Relaxed structures from a DFT study of these cases:
- N on Si's site with added H near the interface of nitrided SiO2 on Si(001)
- N on Si's site near the interface of nitrided SiO2 on Si(001)

They can include metastable forms and reference structures, such as a clean host or a free molecule. Learned potentials proposed many of the starting structures, and made any amorphous part.

A periodic cell (H5N10O79Si168, charge -1), relaxed in HSE06:
262
Lattice="12.1738 0 0 0 12.1738 0 0.1774 0.0424 29.7856" pbc="T T T"
O 0.723 5.742 0.163
O 4.875 9.847 0.187
O 7.219 2.591 0.334
Si 10.709 11.727 0.336
Si 1.626 0.287 0.38
Si 8.766 3.044 0.586
Si 4.008 5.373 0.584
Si 10.769 7.887 0.616
Si 6.372 10.37 0.617
Si 5.786 1.913 0.687
O 1.274 3.386 0.658
Si 8.498 6.991 0.74
Si 3.425 9.277 0.722
Si 0.059 6.334 1.581
Si 9.793 1.253 1.751
Si 1.404 2.196 1.772
Si 10.931 9.884 1.822
Si 4.846 3.658 1.923
Si 8.601 4.964 1.907
Si 3.737 7.291 1.889
Si 7.341 8.638 1.905
Si 6.1 0.034 2.018
Si 2.416 10.926 1.972
Si 11.634 1.839 3.122
Si 10.543 5.446 3.112
Si 1.82 6.76 3.141
Si 8.021 0.616 3.231
Si 6.724 4.326 3.216
Si 5.542 7.921 3.247
Si 3.067 2.968 3.269
Si 9.149 9.287 3.251
Si 0.582 10.308 3.255
Si 4.229 11.641 3.309
Si 12.187 0.023 4.549
Si 7.361 2.473 4.546
Si 11.036 3.648 4.537
Si 2.407 4.884 4.498
Si 9.833 7.334 4.458
Si 6.121 6.11 4.609
Si 1.222 8.511 4.598
Si 4.878 9.759 4.578
Si 3.68 1.239 4.704
Si 8.555 11.024 4.669
Si 9.186 3.078 5.902
Si 0.636 4.283 5.927
Si 4.242 5.492 5.89
Si 7.995 6.73 5.874
Si 11.571 7.929 5.936
Si 3.057 9.142 5.931
Si 6.699 10.383 5.949
Si 1.811 0.621 5.968
Si 5.552 1.856 5.962
Si 10.399 11.61 5.973
Si 6.106 0.017 7.324
Si 9.758 1.259 7.3
Si 1.222 2.467 7.303
Si 4.882 3.688 7.28
Si 8.567 4.912 7.258
Si 12.184 6.109 7.288
Si 3.652 7.309 7.276
Si 7.35 8.542 7.264
Si 10.986 9.76 7.31
Si 2.438 10.957 7.3
Si 3.053 3.072 8.649
Si 6.722 4.309 8.614
Si 10.359 5.531 8.648
Si 5.496 7.934 8.602
Si 7.936 0.623 8.667
Si 11.571 1.86 8.658
Si 1.833 6.719 8.655
Si 9.149 9.155 8.662
Si 0.636 10.35 8.679
Si 4.26 11.58 8.656
Si 12.195 0.023 10.005
Si 3.63 1.233 9.997
Si 7.297 2.468 9.983
Si 10.948 3.699 9.974
Si 2.457 4.905 10.019
Si 6.119 6.139 9.97
Si 9.762 7.343 10.049
Si 4.854 9.732 10
Si 8.533 10.964 10.034
Si 1.224 8.524 10.051
Si 5.443 1.871 11.328
Si 9.128 3.092 11.322
Si 0.591 4.279 11.324
Si 4.313 5.561 11.346
Si 1.831 0.626 11.394
Si 7.902 6.744 11.376
Si 11.588 7.932 11.442
Si 3.041 9.129 11.417
Si 6.667 10.348 11.357
Si 10.388 11.563 11.362
Si 9.806 1.266 12.626
Si 6.013 0.024 12.652
Si 1.229 2.496 12.707
Si 4.867 3.721 12.686
Si 8.476 4.888 12.7
Si 12.166 6.04 12.75
Si 3.654 7.309 12.805
Si 7.265 8.547 12.767
Si 10.976 9.776 12.805
Si 2.382 10.953 12.771
Si 7.916 0.672 13.83
Si 2.954 3.451 14.007
Si 11.604 1.838 14.056
Si 6.682 4.252 14.095
Si 10.298 5.405 14.053
Si 1.903 6.338 14.093
Si 9.097 9.181 14.102
Si 4.184 11.672 14.077
Si 5.466 7.969 14.213
Si 0.624 10.291 14.247
Si 3.679 1.478 15.333
Si 7.408 2.377 15.332
Si 9.671 7.252 15.34
Si 8.494 11.154 15.287
Si 11.079 3.685 15.464
Si 5.976 5.99 15.517
Si 1.207 8.281 15.533
Si 12.226 0.094 15.563
Si 4.861 9.907 15.571
N 0.186 4.405 16.216
Si 5.713 1.329 16.565
Si 9.391 2.464 16.633
Si 10.113 0.023 16.658
O 2.856 4.702 16.709
Si 7.809 6.913 16.715
Si 6.571 11.24 16.666
Si 1.923 1.024 16.814
Si 11.348 8 16.778
Si 3.139 8.79 16.843
H 10.892 9.422 16.831
Si 4.103 5.702 16.987
O 7.167 8.447 16.996
O 3.647 7.259 17.093
Si 1.398 4.084 17.273
O 1.63 2.454 17.55
H 5.577 1.88 17.942
O 2.422 12.096 17.939
O 8.974 3.222 18.079
N 9.97 11.318 18.193
O 0.452 10.482 18.331
N 7.187 10.8 18.311
O 4.551 5.33 18.5
Si 7.041 9.094 18.49
N 3.002 9.433 18.481
Si 1.986 10.789 18.79
Si 8.432 6.668 19.005
Si 8.488 11.653 19.047
Si 11.252 7.388 19.109
O 5.587 8.749 19.071
Si 11.221 10.536 19.133
O 8.209 1.08 19.267
O 8.17 8.277 19.347
Si 1.021 5.078 19.38
O 0.508 6.657 19.42
Si 8.389 2.684 19.486
N 9.999 6.173 19.601
O 7.227 5.847 19.678
Si 4.101 8.772 19.669
O 6.936 3.284 19.943
Si 3.925 5.661 19.959
N 11.04 8.949 19.969
O 11.952 4.295 20.125
O 2.446 5.04 20.206
O 3.783 7.263 20.164
O 11.359 11.654 20.324
O 1.984 11.081 20.384
Si 6.62 4.721 20.643
Si 10.459 4.754 20.597
O 8.778 11.129 20.562
N 9.452 3.269 20.747
O 5.042 4.958 20.907
O 4.089 9.737 20.98
Si 10.114 11.639 21.357
Si 2.916 10.643 21.626
Si 10.784 8.975 21.702
O 9.873 0.862 22.041
O 7.435 4.93 22.035
O 10.618 5.285 22.148
O 9.475 8.166 22.202
Si 9.366 2.369 22.257
O 3.444 12.002 22.323
O 10.517 10.454 22.35
O 12.082 8.462 22.535
O 2.166 9.752 22.738
O 7.91 2.202 23.007
O 5.848 0.542 23.056
O 10.436 2.976 23.292
Si 7.119 5.633 23.446
Si 11.048 4.454 23.469
O 5.521 5.585 23.53
Si 4.321 0.341 23.56
O 0.478 4.4 23.605
O 7.555 7.182 23.593
Si 0.952 9.127 23.577
Si 8.839 8.17 23.7
Si 7.012 1.229 23.955
O 2.951 5.245 24.01
O 3.87 1.779 24.183
O 8.437 9.639 24.293
O 0.356 10.289 24.523
O 7.904 0.047 24.552
O 7.802 4.75 24.616
H 9.814 7.595 24.619
O 1.42 7.947 24.579
Si 1.62 4.644 24.705
Si 4.417 5.445 24.66
O 4.216 11.399 24.733
O 10.394 5.027 24.834
Si 8.742 10.99 25.145
O 10.291 11.459 25.082
O 6.218 1.966 25.208
Si 4.666 2.468 25.445
O 4.702 4.088 25.499
O 4.528 6.795 25.543
O 1.925 3.314 25.562
Si 9.043 4.637 25.645
Si 11.667 10.918 25.717
O 1.131 5.672 25.826
Si 0.921 7.24 25.944
O 5.401 9.393 25.91
Si 4.395 10.658 26.14
O 9.139 3.154 26.28
O 11.531 7.42 26.264
Si 5.298 7.866 26.483
O 0.354 12.045 26.485
O 3.015 10.004 26.699
O 8.373 10.779 26.706
O 8.809 5.671 26.846
O 6.77 7.338 26.811
N 3.811 2.064 26.914
O 11.279 9.869 26.875
Si 2.317 2.936 27.084
O 1.74 7.786 27.211
O 9.236 8.206 27.256
Si 10.834 8.404 27.33
O 4.858 11.756 27.254
O 10.829 1.494 27.512
Si 8.189 7.002 27.486
Si 9.431 2.272 27.612
O 1.188 1.996 27.712
Si 2.9 8.747 27.725
Si 12.268 0.832 27.764
H 7.298 1.366 27.812
O 4.332 7.976 27.781
N 8.26 1.059 27.861
Si 4.226 0.854 28.06
O 2.33 4.232 28.08
Si 8.458 11.556 28.124
O 11.346 8.121 28.821
O 9.548 3.309 28.868
O 9.878 11.333 28.897
O 2.965 0.432 28.99
O 5.363 1.476 29.025
O 7.315 10.868 29.042
O 7.976 6.776 29.057
H 5.083 5.619 29.203
O 2.582 9.2 29.228
N 0.229 0.104 29.349
Si 2.072 4.682 29.634

A periodic cell (H5N10O79Si168, charge -1, net moment 2 μB), relaxed in HSE06:
262
Lattice="12.1738 0 0 0 12.1738 0 0.1774 0.0424 29.7856" pbc="T T T"
O 0.729 5.743 0.163
O 4.879 9.848 0.188
O 7.221 2.59 0.333
Si 10.71 11.729 0.338
Si 1.625 0.289 0.382
Si 8.768 3.046 0.583
Si 4.014 5.375 0.584
Si 10.774 7.887 0.621
Si 6.375 10.375 0.62
Si 5.789 1.913 0.69
O 1.278 3.387 0.657
Si 8.502 6.989 0.74
Si 3.43 9.277 0.724
Si 0.064 6.333 1.582
Si 9.793 1.256 1.752
Si 1.404 2.199 1.774
Si 10.933 9.886 1.825
Si 4.85 3.66 1.924
Si 8.604 4.963 1.908
Si 3.744 7.291 1.89
Si 7.345 8.64 1.903
Si 6.101 0.036 2.023
Si 2.418 10.926 1.97
Si 11.633 1.843 3.124
Si 10.546 5.445 3.113
Si 1.825 6.761 3.14
Si 8.022 0.619 3.235
Si 6.728 4.328 3.216
Si 5.549 7.922 3.248
Si 3.069 2.97 3.269
Si 9.151 9.29 3.254
Si 0.586 10.309 3.255
Si 4.228 11.644 3.31
Si 12.192 0.026 4.545
Si 7.364 2.478 4.549
Si 11.036 3.651 4.542
Si 2.41 4.885 4.499
Si 9.833 7.332 4.457
Si 6.127 6.111 4.613
Si 1.225 8.511 4.597
Si 4.878 9.76 4.575
Si 3.68 1.244 4.704
Si 8.558 11.027 4.675
Si 9.185 3.086 5.911
Si 0.64 4.284 5.929
Si 4.245 5.495 5.891
Si 8.001 6.729 5.882
Si 11.573 7.923 5.93
Si 3.059 9.142 5.93
Si 6.696 10.384 5.949
Si 1.812 0.626 5.969
Si 5.553 1.866 5.959
Si 10.408 11.616 5.973
Si 6.11 0.027 7.314
Si 9.777 1.269 7.301
Si 1.228 2.473 7.309
Si 4.884 3.695 7.284
Si 8.569 4.916 7.28
Si 12.185 6.107 7.29
Si 3.651 7.31 7.277
Si 7.339 8.539 7.264
Si 10.986 9.755 7.297
Si 2.441 10.96 7.295
Si 7.95 0.625 8.647
Si 6.713 4.318 8.632
Si 5.488 7.927 8.614
Si 9.145 9.158 8.643
Si 4.264 11.594 8.644
Si 11.584 1.877 8.676
Si 3.059 3.079 8.656
Si 10.372 5.528 8.666
Si 1.833 6.718 8.656
Si 0.635 10.34 8.664
Si 3.639 1.239 9.998
Si 7.322 2.463 9.965
Si 10.985 3.715 10.023
Si 2.458 4.91 10.03
Si 6.084 6.135 10.012
Si 9.747 7.353 10.033
Si 1.219 8.521 10.045
Si 4.855 9.748 9.984
Si 8.538 10.968 10.014
Si 12.197 12.184 9.986
Si 5.479 1.856 11.307
Si 9.134 3.1 11.324
Si 6.678 10.345 11.335
Si 10.384 11.577 11.345
Si 1.826 0.615 11.371
Si 0.636 4.308 11.393
Si 4.269 5.55 11.41
Si 7.899 6.742 11.373
Si 11.565 7.951 11.425
Si 3.043 9.141 11.395
Si 9.805 1.273 12.623
Si 6.032 12.178 12.641
Si 1.237 2.452 12.713
Si 4.905 3.676 12.686
Si 8.473 4.893 12.704
Si 12.146 6.103 12.774
Si 3.648 7.365 12.828
Si 7.276 8.551 12.753
Si 10.971 9.803 12.791
Si 2.38 10.953 12.758
Si 7.924 0.659 13.832
Si 3.13 2.962 13.976
Si 11.581 1.892 14.057
Si 6.689 4.237 14.107
Si 10.283 5.434 14.059
Si 1.735 6.856 14.108
Si 9.104 9.194 14.087
Si 4.237 11.516 14.053
Si 5.501 7.943 14.211
Si 0.578 10.444 14.238
Si 7.406 2.359 15.332
Si 9.666 7.279 15.336
Si 8.521 11.15 15.289
Si 3.755 1.205 15.368
Si 11.045 3.719 15.47
Si 5.977 5.978 15.516
Si 12.203 0.183 15.567
Si 1.123 8.58 15.599
Si 4.922 9.836 15.575
N 0.122 4.43 16.267
Si 5.763 1.265 16.588
Si 9.375 2.469 16.634
O 2.827 4.738 16.56
Si 10.111 0.044 16.676
Si 7.811 6.908 16.708
Si 6.612 11.2 16.672
Si 1.932 1.008 16.816
Si 11.294 8.065 16.805
Si 3.139 8.841 16.846
Si 4.052 5.732 16.924
H 10.724 9.44 16.929
O 3.554 7.276 17.039
O 7.158 8.431 17.013
Si 1.415 4.107 17.214
O 1.708 2.484 17.469
H 5.574 1.825 17.954
O 2.371 12.123 18.001
O 8.953 3.219 18.081
N 9.978 11.34 18.212
O 0.447 10.457 18.346
N 7.207 10.774 18.324
O 4.467 5.341 18.445
Si 7.049 9.074 18.509
N 3.022 9.462 18.49
Si 1.972 10.787 18.819
Si 8.439 6.646 18.991
Si 11.245 7.385 19.112
O 5.593 8.738 19.09
Si 11.216 10.527 19.146
Si 8.491 11.648 19.062
O 8.196 1.072 19.277
Si 1.026 5.073 19.343
O 0.504 6.651 19.396
O 8.175 8.249 19.357
Si 8.38 2.676 19.491
O 7.222 5.817 19.633
N 10.001 6.159 19.594
Si 4.103 8.779 19.678
Si 3.899 5.665 19.927
O 6.926 3.267 19.953
N 11.032 8.94 19.983
O 11.953 4.277 20.073
O 3.764 7.267 20.147
O 2.43 5.04 20.207
O 11.364 11.64 20.342
O 1.965 11.051 20.417
Si 6.611 4.716 20.624
Si 10.471 4.736 20.576
O 8.781 11.121 20.575
N 9.453 3.259 20.743
O 5.032 4.964 20.858
O 4.094 9.732 20.997
Si 10.117 11.63 21.372
Si 2.918 10.63 21.648
Si 10.785 8.966 21.717
O 9.876 0.856 22.049
O 7.424 4.947 22.013
O 10.647 5.268 22.125
O 9.482 8.151 22.222
Si 9.367 2.364 22.256
O 3.442 11.997 22.331
O 10.513 10.444 22.366
O 12.091 8.46 22.542
O 2.184 9.737 22.767
O 7.91 2.201 23.003
O 5.848 0.539 23.059
O 10.436 2.973 23.289
Si 7.11 5.635 23.432
Si 11.056 4.448 23.458
O 5.512 5.569 23.517
Si 4.322 0.339 23.565
O 0.485 4.387 23.605
O 7.533 7.188 23.586
Si 0.957 9.118 23.592
Si 8.826 8.165 23.711
Si 7.013 1.228 23.955
O 2.948 5.248 24.019
O 3.872 1.778 24.186
O 8.432 9.638 24.297
O 0.358 10.282 24.532
O 7.909 0.048 24.552
O 7.805 4.754 24.598
H 9.782 7.58 24.644
O 1.419 7.935 24.591
Si 1.619 4.638 24.71
Si 4.418 5.442 24.66
O 4.217 11.399 24.74
O 10.396 5.032 24.815
Si 8.741 10.989 25.148
O 10.292 11.453 25.086
O 6.221 1.966 25.208
Si 4.669 2.467 25.447
O 4.705 4.087 25.502
O 4.542 6.793 25.537
O 1.932 3.31 25.565
Si 9.045 4.643 25.629
Si 11.668 10.916 25.723
O 1.117 5.66 25.832
O 5.403 9.392 25.913
Si 0.917 7.23 25.954
Si 4.394 10.654 26.144
O 9.143 3.163 26.273
O 11.528 7.419 26.273
Si 5.303 7.865 26.483
O 0.353 12.047 26.487
O 3.015 9.995 26.7
O 8.37 10.781 26.709
O 8.813 5.679 26.828
O 6.775 7.342 26.817
N 3.816 2.062 26.917
O 11.283 9.87 26.885
Si 2.322 2.934 27.088
O 1.742 7.773 27.218
O 9.238 8.211 27.27
Si 10.836 8.406 27.339
O 4.856 11.751 27.26
O 10.831 1.502 27.509
Si 8.195 7.002 27.487
Si 9.432 2.279 27.605
O 1.191 1.997 27.715
Si 2.902 8.739 27.726
Si 12.268 0.836 27.765
H 7.299 1.371 27.802
O 4.335 7.968 27.78
N 8.261 1.065 27.852
Si 4.228 0.852 28.064
O 2.337 4.232 28.081
Si 8.458 11.563 28.124
O 11.354 8.122 28.828
O 9.546 3.313 28.864
O 9.878 11.34 28.897
O 2.966 0.434 28.993
O 5.365 1.473 29.03
O 7.316 10.88 29.046
O 7.986 6.762 29.056
H 5.089 5.621 29.203
O 2.587 9.194 29.229
N 0.229 0.107 29.351
Si 2.077 4.683 29.634

A periodic cell (H5N10O79Si168, charge -2, net moment 1 μB), relaxed in HSE06:
262
Lattice="12.1738 0 0 0 12.1738 0 0.1774 0.0424 29.7856" pbc="T T T"
O 0.724 5.739 0.159
O 4.878 9.845 0.183
O 7.22 2.589 0.328
Si 10.71 11.725 0.338
Si 1.626 0.287 0.383
Si 8.767 3.043 0.586
Si 4.01 5.372 0.583
Si 10.771 7.886 0.617
Si 6.374 10.368 0.62
Si 5.788 1.913 0.69
O 1.277 3.38 0.651
Si 8.5 6.99 0.741
Si 3.429 9.275 0.725
Si 0.061 6.332 1.581
Si 9.793 1.252 1.751
Si 1.405 2.196 1.774
Si 10.935 9.883 1.822
Si 4.849 3.658 1.925
Si 8.604 4.963 1.905
Si 3.742 7.289 1.889
Si 7.345 8.637 1.908
Si 6.102 0.033 2.019
Si 2.42 10.925 1.971
Si 11.635 1.839 3.123
Si 10.546 5.443 3.11
Si 1.823 6.758 3.14
Si 8.023 0.615 3.234
Si 6.729 4.327 3.216
Si 5.547 7.918 3.249
Si 3.07 2.968 3.27
Si 9.154 9.287 3.254
Si 0.588 10.306 3.254
Si 4.231 11.641 3.311
Si 12.195 0.023 4.546
Si 7.367 2.476 4.547
Si 11.04 3.649 4.54
Si 2.412 4.883 4.5
Si 9.837 7.33 4.457
Si 6.128 6.108 4.614
Si 1.227 8.508 4.598
Si 4.881 9.758 4.577
Si 3.684 1.241 4.705
Si 8.561 11.025 4.673
Si 9.19 3.081 5.908
Si 0.642 4.281 5.93
Si 4.248 5.491 5.894
Si 8.004 6.727 5.88
Si 11.576 7.922 5.933
Si 3.062 9.138 5.932
Si 6.702 10.381 5.949
Si 1.816 0.622 5.97
Si 5.558 1.863 5.96
Si 10.41 11.611 5.972
Si 6.116 0.023 7.316
Si 9.778 1.263 7.3
Si 1.232 2.469 7.309
Si 4.888 3.69 7.286
Si 8.574 4.912 7.273
Si 12.19 6.106 7.292
Si 3.655 7.307 7.28
Si 7.348 8.538 7.266
Si 10.991 9.754 7.301
Si 2.444 10.956 7.297
Si 6.723 4.313 8.627
Si 5.498 7.926 8.612
Si 4.271 11.588 8.644
Si 7.954 0.622 8.653
Si 11.584 1.87 8.673
Si 3.062 3.076 8.658
Si 10.373 5.526 8.662
Si 1.838 6.714 8.661
Si 9.152 9.154 8.654
Si 0.639 10.34 8.669
Si 3.642 1.231 9.996
Si 7.321 2.46 9.97
Si 10.984 3.71 10.011
Si 2.463 4.906 10.035
Si 6.098 6.131 10.001
Si 9.762 7.348 10.044
Si 1.227 8.522 10.049
Si 4.86 9.743 9.985
Si 8.543 10.966 10.026
Si 12.205 12.186 9.993
Si 5.474 1.862 11.309
Si 9.139 3.097 11.323
Si 6.678 10.342 11.344
Si 1.831 0.622 11.381
Si 0.627 4.296 11.382
Si 4.292 5.549 11.397
Si 7.907 6.737 11.374
Si 11.584 7.931 11.438
Si 3.055 9.132 11.399
Si 10.395 11.573 11.356
Si 9.822 1.278 12.63
Si 6.026 12.184 12.64
Si 1.288 2.474 12.719
Si 4.864 3.666 12.687
Si 8.483 4.889 12.71
Si 12.204 6.095 12.786
Si 3.617 7.339 12.819
Si 7.271 8.542 12.76
Si 10.982 9.787 12.795
Si 2.385 10.949 12.754
Si 7.926 0.666 13.822
Si 10.315 5.426 14.049
Si 11.622 1.884 14.051
Si 3.031 3.296 14.063
Si 6.673 4.235 14.085
Si 9.105 9.182 14.089
Si 4.21 11.592 14.065
Si 1.872 6.512 14.186
Si 5.469 7.947 14.195
Si 0.607 10.37 14.245
Si 3.708 1.358 15.303
Si 7.393 2.363 15.325
Si 9.67 7.26 15.34
Si 8.508 11.149 15.278
Si 11.059 3.706 15.476
Si 5.952 5.971 15.504
Si 1.177 8.421 15.522
Si 12.218 0.145 15.551
Si 4.891 9.861 15.558
N 12.266 4.415 16.341
Si 5.716 1.286 16.553
Si 9.37 2.462 16.614
Si 10.112 0.037 16.651
O 2.82 4.715 16.743
Si 7.796 6.9 16.696
Si 6.586 11.217 16.651
Si 1.938 1.013 16.796
Si 11.338 8.031 16.779
Si 3.131 8.815 16.832
H 10.807 9.423 16.901
Si 4.063 5.718 16.968
O 7.152 8.429 16.998
O 3.604 7.274 17.085
Si 1.379 4.077 17.291
O 1.657 2.449 17.522
H 5.57 1.836 17.93
O 2.408 12.104 17.955
O 8.96 3.215 18.072
N 9.975 11.336 18.195
O 0.452 10.474 18.334
N 7.198 10.786 18.305
O 4.544 5.365 18.485
Si 7.047 9.083 18.487
N 3.015 9.45 18.482
Si 1.984 10.791 18.791
Si 8.438 6.656 18.982
Si 8.487 11.651 19.04
Si 11.256 7.381 19.097
O 5.599 8.748 19.091
Si 11.218 10.533 19.124
O 8.199 1.075 19.279
O 8.18 8.264 19.337
Si 1.022 5.069 19.392
O 0.506 6.65 19.43
Si 8.382 2.68 19.478
N 10.001 6.165 19.595
O 7.235 5.842 19.673
Si 4.105 8.781 19.666
O 6.93 3.28 19.944
Si 3.922 5.676 19.946
N 11.037 8.945 19.966
O 11.958 4.297 20.165
O 2.451 5.05 20.221
O 3.778 7.277 20.172
O 11.361 11.645 20.326
O 1.974 11.075 20.391
Si 6.617 4.721 20.632
Si 10.455 4.756 20.596
O 8.776 11.124 20.559
N 9.447 3.266 20.742
O 5.042 4.968 20.894
O 4.092 9.743 20.985
Si 10.112 11.634 21.35
Si 2.912 10.64 21.624
Si 10.78 8.973 21.692
O 9.874 0.856 22.041
O 7.426 4.926 22.032
Si 9.366 2.365 22.247
O 10.593 5.287 22.155
O 9.471 8.164 22.199
O 10.51 10.449 22.35
O 3.434 12.001 22.328
O 12.075 8.46 22.536
O 2.167 9.749 22.742
O 7.911 2.195 23.006
O 5.843 0.54 23.055
O 10.432 2.972 23.289
Si 7.115 5.63 23.439
Si 11.036 4.453 23.466
O 5.517 5.591 23.528
Si 4.317 0.339 23.558
O 0.468 4.405 23.608
O 7.556 7.177 23.597
Si 0.947 9.126 23.573
Si 8.841 8.166 23.696
Si 7.01 1.226 23.951
O 2.946 5.244 24.007
O 3.867 1.778 24.183
O 8.435 9.633 24.295
O 0.354 10.289 24.522
O 7.896 0.041 24.555
O 7.792 4.745 24.614
H 9.817 7.593 24.615
O 1.415 7.947 24.578
Si 1.614 4.645 24.702
Si 4.412 5.445 24.655
O 4.216 11.4 24.736
O 10.386 5.02 24.837
Si 8.738 10.986 25.143
O 10.287 11.458 25.082
O 6.216 1.966 25.204
Si 4.665 2.468 25.441
O 4.699 4.088 25.495
O 4.521 6.794 25.543
O 1.922 3.315 25.559
Si 9.032 4.631 25.642
Si 11.663 10.915 25.714
O 1.135 5.673 25.828
Si 0.919 7.24 25.943
O 5.398 9.392 25.911
Si 4.394 10.659 26.142
O 9.13 3.149 26.279
O 11.528 7.413 26.264
Si 5.294 7.864 26.482
O 0.35 12.039 26.486
O 3.015 10.006 26.702
O 8.373 10.774 26.706
O 8.797 5.664 26.845
O 6.764 7.335 26.813
N 3.811 2.064 26.912
O 11.274 9.863 26.869
Si 2.315 2.935 27.081
O 1.735 7.791 27.21
O 9.233 8.199 27.25
Si 10.83 8.398 27.328
O 4.858 11.757 27.256
O 10.826 1.492 27.507
Si 8.184 6.998 27.486
Si 9.427 2.269 27.61
O 1.185 1.994 27.703
Si 2.897 8.749 27.727
Si 12.265 0.83 27.763
H 7.294 1.359 27.816
O 4.328 7.974 27.78
N 8.257 1.055 27.859
Si 4.225 0.856 28.06
O 2.33 4.23 28.077
Si 8.459 11.553 28.124
O 11.342 8.119 28.818
O 9.547 3.305 28.865
O 9.881 11.332 28.894
O 2.963 0.436 28.987
O 5.362 1.478 29.026
O 7.317 10.865 29.042
O 7.976 6.777 29.056
H 5.079 5.619 29.198
O 2.583 9.199 29.23
N 0.229 0.104 29.348
Si 2.073 4.679 29.633
